Simulation summary

With HSE06 + spin-orbit coupling, we obtain for Ge/Si0.78125Ge0.21875 on Si0.78125Ge0.21875(110) an electron barrier from the first layer into the second of -0.199 eV, a hole barrier from the first layer into the second of 0.843 eV, a computed first layer's gap of 0.410 eV and a computed second layer's gap of 1.05 eV.

Calculations on In0.3125Ga0.6875Sb/In0.125Al0.875Sb on In0.25Al0.75Sb(001) with HSE06 + spin-orbit coupling yield an electron barrier from the first layer into the second of 0.772 eV, a hole barrier from the first layer into the second of 0.380 eV, a computed first layer's gap of 0.255 eV and a computed second layer's gap of 1.41 eV.

Calculations on the AlAsP (87.5% P)/In$_{0.125}$Ga$_{0.875}$As$_{0.375}$P$_{0.625}$ heterojunction on AlP(001) with HSE06 + spin-orbit coupling yield an electron barrier from the first layer into the second of 0.540 eV, a hole barrier from the first layer into the second of -0.830 eV, a computed first layer's gap of 2.13 eV and a computed second layer's gap of 1.84 eV.

Calculations on the InAlP (12.5% In)/GaAs heterojunction on GaAs(001) with HSE06 + spin-orbit coupling yield an electron barrier from the first layer into the second of 0.202 eV, a hole barrier from the first layer into the second of -0.847 eV, a computed first layer's gap of 1.95 eV and a computed second layer's gap of 1.30 eV.

With HSE06 + spin-orbit coupling, we obtain for In0.125Al0.125Ga0.75As/GaAs0.8125P0.1875 on GaAs(001) an electron barrier from the first layer into the second of 0.132 eV, a hole barrier from the first layer into the second of 0.0477 eV, a computed first layer's gap of 1.28 eV and a computed second layer's gap of 1.46 eV.

With HSE06 + spin-orbit coupling, we obtain for In0.8125Ga0.1875As/Hg0.0625Zn0.125Mg0.8125Se on In0.8125Ga0.1875As(110) (remark: this method failed a lab check: barrier for electrons) an electron barrier from the first layer into the second of 0.951 eV.

Calculations on the InAlAs (37.5% In)/GaAsSb (18.75% Sb) heterojunction on In$_{0.375}$Al$_{0.625}$As(110) with HSE06 + spin-orbit coupling yield an electron barrier from the first layer into the second of -0.489 eV, a hole barrier from the first layer into the second of -0.563 eV, a computed first layer's gap of 1.73 eV and a computed second layer's gap of 0.675 eV.

With HSE06 + spin-orbit coupling, we obtain for GaAs0.75Sb0.25/AlAs on GaAs(001) an electron barrier from the first layer into the second of 0.0470 eV, a hole barrier from the first layer into the second of 0.983 eV, a computed first layer's gap of 0.941 eV and a computed second layer's gap of 1.97 eV.

Calculations on the K$_{0.5}$Na$_{0.5}$TaO$_{3}$/Ba$_{0.5}$Sr$_{0.5}$TiO$_{3}$ heterojunction on K$_{0.5}$Ag$_{0.5}$NbO$_{3}$(001) with a dielectric-dependent hybrid + spin-orbit coupling (remark: this method failed a lab check: barrier for electrons) yield an electron barrier from the first layer into the second of -0.206 eV.

Calculations on the ZnCdSe (50% Zn)/Zn$_{0.25}$Cd$_{0.3125}$Mg$_{0.4375}$S$_{0.75}$Se$_{0.25}$ heterojunction on InP(001) with HSE06 + spin-orbit coupling yield an electron barrier from the first layer into the second of 0.457 eV, a hole barrier from the first layer into the second of 0.599 eV, a computed first layer's gap of 1.75 eV and a computed second layer's gap of 2.81 eV.

Calculations on SrHfO3/Sr0.5Ca0.5Zr0.25Ti0.75O3 on KTaO3(001) with a dielectric-dependent hybrid + spin-orbit coupling (remark: this method failed a lab check: barrier for electrons) yield an electron barrier from the first layer into the second of -2.01 eV.

Calculations on the GaAsP (6.25% P)/GeSn (6.25% Sn) heterojunction on Ge(110) with HSE06 + spin-orbit coupling (remark: this method failed a lab check: barrier for electrons) yield an electron barrier from the first layer into the second of -0.122 eV.

With HSE06 + spin-orbit coupling, we obtain for the InGaSb (31.25% In)/InGaSb (68.75% In) heterojunction on In$_{0.25}$Al$_{0.75}$Sb(001) an electron barrier from the first layer into the second of -0.0129 eV, a hole barrier from the first layer into the second of -0.0910 eV and a computed first layer's gap of 0.255 eV.

With HSE06 + spin-orbit coupling, we obtain for the Al$_{0.75}$Ga$_{0.25}$As$_{0.9375}$P$_{0.0625}$/AlAs heterojunction on GaAs(001) an electron barrier from the first layer into the second of -0.117 eV, a hole barrier from the first layer into the second of 0.119 eV, a computed first layer's gap of 1.97 eV and a computed second layer's gap of 1.97 eV.

Calculations on the GeSn (12.5% Sn)/SiGe (65.625% Ge) heterojunction on Ge$_{0.96875}$Sn$_{0.03125}$(001) with HSE06 + spin-orbit coupling yield an electron barrier from the first layer into the second of -0.0389 eV, a hole barrier from the first layer into the second of 0.387 eV and a computed second layer's gap of 0.653 eV.

With HSE06 + spin-orbit coupling, we obtain for the InAlSb (37.5% In)/InGaSb (56.25% In) heterojunction on In$_{0.9375}$Ga$_{0.0625}$Sb(001) (remark: a layer has next to no gap) an electron barrier from the first layer into the second of -0.706 eV, a hole barrier from the first layer into the second of -0.249 eV, a computed first layer's gap of 0.852 eV and a computed second layer's gap of -0.102 eV.

With HSE06 + spin-orbit coupling, we obtain for In0.5Ga0.5Sb/In0.375Al0.625As0.75Sb0.25 on GaSb(001) an electron barrier from the first layer into the second of 0.0118 eV, a hole barrier from the first layer into the second of 0.674 eV, a computed first layer's gap of 0.328 eV and a computed second layer's gap of 1.01 eV.

With HSE06 + spin-orbit coupling, we obtain for the InGaAs (18.75% In)/In$_{0.1875}$Al$_{0.1875}$Ga$_{0.625}$As heterojunction on In$_{0.3125}$Al$_{0.6875}$As(001) an electron barrier from the first layer into the second of 0.213 eV, a hole barrier from the first layer into the second of 0.0998 eV, a computed first layer's gap of 0.840 eV and a computed second layer's gap of 1.15 eV.

Calculations on the MgSTe (56.25% Te)/AlPSb (93.75% Sb) heterojunction on InAs(110) with HSE06 + spin-orbit coupling (remark: this method failed a lab check: barrier for electrons) yield an electron barrier from the first layer into the second of 0.0966 eV.

Calculations on the GaAs/In$_{0.25}$Al$_{0.25}$Ga$_{0.5}$As$_{0.3125}$P$_{0.6875}$ heterojunction on In$_{0.25}$Al$_{0.25}$Ga$_{0.5}$As$_{0.3125}$P$_{0.6875}$(001) with HSE06 + spin-orbit coupling yield an electron barrier from the first layer into the second of 0.254 eV, a hole barrier from the first layer into the second of 0.455 eV, a computed first layer's gap of 1.34 eV and a computed second layer's gap of 2.05 eV.

With HSE06 + spin-orbit coupling, we obtain for the In$_{0.5625}$Al$_{0.4375}$As$_{0.3125}$P$_{0.6875}$/In$_{0.5625}$Al$_{0.0625}$Ga$_{0.375}$As heterojunction on InP(001) an electron barrier from the first layer into the second of -0.691 eV, a hole barrier from the first layer into the second of -0.418 eV, a computed first layer's gap of 1.80 eV and a computed second layer's gap of 0.691 eV.

Calculations on the GaSb/InGaSb (12.5% In) heterojunction on GaSb(001) with HSE06 + spin-orbit coupling yield an electron barrier from the first layer into the second of -0.0884 eV, a hole barrier from the first layer into the second of -0.0479 eV, a computed first layer's gap of 0.589 eV and a computed second layer's gap of 0.453 eV.

With HSE06 + spin-orbit coupling, we obtain for Al0.4375Ga0.5625As/Zn0.125Mg0.875S0.5625Se0.4375 on In0.6875Al0.3125P(110) (remark: this method failed a lab check: barrier for electrons) an electron barrier from the first layer into the second of 0.158 eV.

Calculations on the AlGaSb (31.25% Al)/InGaSb (12.5% In) heterojunction on InAs(001) with HSE06 + spin-orbit coupling yield an electron barrier from the first layer into the second of -0.345 eV, a hole barrier from the first layer into the second of -0.183 eV, a computed first layer's gap of 0.996 eV and a computed second layer's gap of 0.468 eV.

With a dielectric-dependent hybrid + spin-orbit coupling, we obtain for the SrHfO$_{3}$/PbZr$_{0.5}$Hf$_{0.5}$O$_{3}$ heterojunction on LaInO$_{3}$(001) (remark: this method failed a lab check: barrier for electrons) an electron barrier from the first layer into the second of -1.68 eV.

Calculations on the AlAs/GaAsP (6.25% P) heterojunction on GaAs(001) with HSE06 + spin-orbit coupling yield an electron barrier from the first layer into the second of -0.0483 eV, a hole barrier from the first layer into the second of -0.569 eV, a computed first layer's gap of 1.97 eV and a computed second layer's gap of 1.35 eV.

With HSE06 + spin-orbit coupling, we obtain for the CdS/CdSe heterojunction on CdS$_{0.5}$Se$_{0.5}$(110) an electron barrier from the first layer into the second of -0.00805 eV, a hole barrier from the first layer into the second of -0.575 eV, a computed first layer's gap of 1.94 eV and a computed second layer's gap of 1.35 eV.

With HSE06 + spin-orbit coupling, we obtain for the Cd$_{0.4375}$Mg$_{0.5625}$Se$_{0.3125}$Te$_{0.6875}$/Cd$_{0.4375}$Mg$_{0.5625}$Se$_{0.625}$Te$_{0.375}$ heterojunction on Zn$_{0.625}$Cd$_{0.375}$Te(001) an electron barrier from the first layer into the second of -0.148 eV, a hole barrier from the first layer into the second of 0.200 eV, a computed first layer's gap of 1.98 eV and a computed second layer's gap of 2.03 eV.

Calculations on the SiGe (31.25% Ge)/SiGe (68.75% Ge) heterojunction on Si$_{0.5}$Ge$_{0.5}$(001) with HSE06 + spin-orbit coupling yield an electron barrier from the first layer into the second of 0.305 eV, a hole barrier from the first layer into the second of -0.307 eV, a computed first layer's gap of 0.893 eV and a computed second layer's gap of 0.892 eV.

Calculations on the ZnCdSe (12.5% Zn)/Zn$_{0.3125}$Cd$_{0.6875}$S$_{0.5625}$Se$_{0.375}$Te$_{0.0625}$ heterojunction on Zn$_{0.25}$Cd$_{0.75}$Se(001) with HSE06 + spin-orbit coupling yield an electron barrier from the first layer into the second of 0.198 eV, a hole barrier from the first layer into the second of 0.0689 eV, a computed first layer's gap of 1.44 eV and a computed second layer's gap of 1.70 eV.

Calculations on the SrZrO$_{3}$/SrSnO$_{3}$ heterojunction on LaScO$_{3}$(001) with a dielectric-dependent hybrid + spin-orbit coupling (remark: this method failed a lab check: barrier for electrons) yield an electron barrier from the first layer into the second of -1.75 eV.

With a dielectric-dependent hybrid + spin-orbit coupling, we obtain for the CaHfO$_{3}$/Ca$_{0.5}$Pb$_{0.5}$HfO$_{3}$ heterojunction on KNbO$_{3}$(001) (remark: this method failed a lab check: barrier for electrons) an electron barrier from the first layer into the second of -0.935 eV.